Simulation summary

Formula & Space group & Functional & Remark & Highest zone-center phonon frequency [cm⁻¹] \\
\hline
Mn2LaGeSi & I4mm & r2SCAN & doubtful; without LO-TO splitting & 297 \\
PtRuW2 & I4/mmm & PBEsol & without LO-TO splitting & 233 \\
Ti2Zr2HfN5 & Immm & PET-OMat-S (machine-learned potential) & without LO-TO splitting & 574 \\
HgZn3Se4 & P3m1 & PBEsol & without LO-TO splitting & 231 \\
Sn2Ni3CuSb & Cm & PBEsol & without LO-TO splitting & 260 \\
AlLiRb2F6 & P-3m1 & SevenNet-l3i5 (machine-learned potential) & without LO-TO splitting & 643 \\
In5Ni6Mg & C2/m & PBEsol & without LO-TO splitting & 270 \\
In5Ir & I4/mcm & PET-OMat-S (machine-learned potential) & without LO-TO splitting & 200 \\
In2Ga3N3As2 & Cm & PBEsol & without LO-TO splitting & 587 \\
LaPdNiSb2 & P4/nmm & PBEsol & without LO-TO splitting & 242 \\
TaSi2C3 & Cmc21 & PET-OMat-S (machine-learned potential) & without LO-TO splitting & 814 \\
MgLa2N2 & I4/mmm & PET-OMat-S (machine-learned potential) & without LO-TO splitting & 339 \\